Simulation summary

formula  space group  case  measured  functional  remark  result
BaSiBr  #82  -  -  DFT-r2SCAN  -  ρ 3.51 g/cm^3; decomposition energy (negative if stable) 105 meV/atom; cohesive energy 4.08 eV per atom
barium orthotellurate  #2  -  -  an optimally tuned hybrid (PBE-based)  -  tuned short-range Fock exchange fraction α 24.7 %; spread Ω of the Wannier function used in the optimal tuning 1.70 Å²
tetragonal scheelite BiVO4  I41/a  -  -  r²SCAN+D4  -  G 49 GPa; tensile modulus 132 GPa
AlN  F-43m  temperature: 300, grain: 20  AlN (wurtzite, P63mc): thermal conductivity 180 W/(m K) (ceramic)  DFT-HSE06  -  c-axis lattice thermal conductivity at room temperature from the Boltzmann transport equation with HSE06 313.63 W/(m K)
Ca2Ga2O5  Pnma  -  -  DFT-HSE06  -  computed E<sub>gap</sub> 4.05 eV
ferric vanadate-I  -  -  density 3650 kg/m³, or 3.65 g/cm³  r²SCAN+U  -  ρ 3.64 g/cm^3; decomposition energy (negative if stable) 0 meV/atom
YCuSi  P63/mmc  -  -  DFT-r2SCAN  -  total magnetic moment per atom 0.00 μ_B/atom
HfCu  #129  -  -  r²SCAN, at 300 K with vibrations  -  r2SCAN volume at room temperature including vibrational effects 16.83 Å^3/atom
Rb<sub>2</sub>Mo<sub>3</sub>O<sub>9</sub>(TeO<sub>3</sub>)  #159  -  -  DFT-r2SCAN  -  K<sub>0</sub> 48 GPa
Zn7CoTe8  Pmm2  -  -  DFT-HSE06  -  computed SOC-corrected band gap 1.94 eV
LiAl<sub>5</sub>  #63  -  -  DFT-r2SCAN  -  imaginary part of the interband dielectric function averaged over 800–2500 nm 109.3; mean absorption cross section per unit volume of a small sphere in water at wavelengths from 700 to 1350 nm 1.1 μm² per μm³; mean absorption cross section per unit volume of a small sphere in water at wavelengths from 400 to 700 nm 3.6 μm² per μm³
Y<sub>4</sub>AsSe<sub>3</sub>  #194  -  -  DFT-PBEsol  -  G 45 GPa; tensile modulus 115 GPa
calcium peroxide  #152  -  -  r²SCAN+rVV10  -  total magnetic moment per atom 0.00 μ_B/atom
HfPtSb  #216  -  -  r²SCAN+rVV10  -  volume per atom 21.6 Å^3/atom
CdSbAs  I212121  (211) surface  -  DFT-r2SCAN  perhaps lowered by a distortion  surface energy γ 0.45 J m⁻²
WC-type vanadium mononitride  -  (11-21)-oriented surface  VN (Fm-3m): work function 2.75 eV (thermionic emission)  DFT-r2SCAN  -  WF 3.27 eV
In<sub>5</sub>Pb<sub>2</sub>Te<sub>2</sub>  #129  -  -  r²SCAN, for the best-conducting or the mean polarisation  above a zero of ε1 at 1.62 eV that is too damped to count  lowest plasmon excitation energy (polarization-averaged or polarized along the best-conducting direction) 12.82 eV
MgZn2N2  P-3m1  -  -  ensemble Monte Carlo (on r²SCAN's valleys corrected by HSE06)  -  peak electron drift velocity 3.02 10⁷ cm/s; electric field to reach 90% of the maximum electron drift velocity 94 kV/cm; electron mobility parallel to the electric field (Monte Carlo) 790 cm²/(V s); electron ⟨v⟩ over the first 50 nm travelled at F = 300 kV/cm 4.14 10⁷ cm/s
HfNb3O6  R-3  -  -  DFT-HSE06  -  E<sub>form</sub> -2.79 eV per atom
CaMnSb<sub>3</sub>  #57  -  -  Meep, on r²SCAN  -  contrast for dense lines and spaces on the mask 92.8 %; mask ΔBF between two pitches 12.0 nm
ordered In<sub>0.25</sub>Ga<sub>0.75</sub>N  #121  (110)-oriented surface  -  DFT-r2SCAN  -  surface energy γ 1.84 J m⁻²
AlTi(BO<sub>3</sub>)<sub>2</sub>  #13  -  -  r²SCAN+U  the magnetic order is undecided  total magnetic moment per atom 0.10 μ_B/atom
calcite-type aluminum orthoborate  -  temperature: 300  -  DFT-HSE06  -  phonon thermal conductivity in the direction of highest conductivity at room temperature from HSE06 Boltzmann transport calculations 42.96 W/(m K); isotropic average of κ<sub>l</sub> at room temperature in the absence of isotopic disorder (HSE06 Boltzmann transport calculation) 42.74 W/(m K); HSE06-BTE ratio of four-phonon to total scattering for heat-conducting modes at room temperature 3.0 %; Λ<sub>50</sub> at room temperature (phonon BTE, HSE06) 35.6 nm; lattice thermal conductivity along the a axis at room temperature from the Boltzmann transport equation with HSE06 42.96 W/(m K); lattice thermal conductivity κ<sub>b</sub> at room temperature from HSE06 BTE calculations 42.96 W/(m K)
Al2TeO6  Pbcn  -  -  MPB, on r²SCAN with the gap of HSE06  -  lower wavelength bound of a waveguide's anomalous-dispersion regime 564 nm
ordered In<sub>0.2</sub>Al<sub>0.8</sub>As  #82  -  -  DFT-HSE06  -  computed minimum vertical gap between the valence and conduction bands 2.41 eV; computed SOC-corrected band gap 2.03 eV
LaBe<sub>2</sub>B<sub>2</sub>O<sub>6</sub>F  #31  -  -  HSE06 with spin-orbit coupling  -  minimum direct gap minus fundamental gap from HSE06 with spin-orbit coupling 0.33 eV; decrease in the HSE06 bandgap on including SOC -0.01 eV
BaWNF<sub>5</sub>  #4  -  -  HSEsol  -  computed minimum vertical gap between the valence and conduction bands 4.29 eV; computed SOC-corrected band gap 4.23 eV; ρ 5.56 g/cm^3; decomposition energy (negative if stable) 49 meV/atom
Cs<sub>8</sub>AlO<sub>4</sub>  #121  -  -  DFT-r2SCAN  the magnetic order is undecided  site magnetic moment (max.) 0.01 μ_B; magnetisation μ<sub>0M</sub> 0.01 T; absolute value of the spin polarization at E<sub>F</sub> 3 %
TiSnF<sub>6</sub>  #148  -  -  DD-r²SCANH with spin-orbit coupling  -  DD-r2SCANH minimum direct gap minus fundamental gap 0.01 eV
copper(I) vanadate  #121  -  -  r²SCAN+U  -  volume per atom 11.7 Å^3/atom
BiV3O9  C2/c  -  -  r²SCAN+rVV10  -  total magnetic moment per atom 0.00 μ_B/atom
Ti3GeO8  Cmmm  -  -  r²SCANh, of the electrons alone, at long wavelengths  -  birefringence 0.205; refractive index n 2.393